DFT results

CoGa4Ir2 in #166, neutral Ir-on-Ga antisite (Ir_Ga) (11-fold site), pure-element reservoirs, 28-atom supercell by HSE06 (remark: doubtful: it includes the strain energy of another functional's geometry) => defect formation energy 1.42 eV
InN6Sc4Y in #6, neutral missing Sc atom (v_Sc) (site 4 of 4), periodic cell with 24 atoms by LDA (remark: doubtful) => net spin moment of the cell 0.342 μB, largest spin moment on one atom 0.164 μB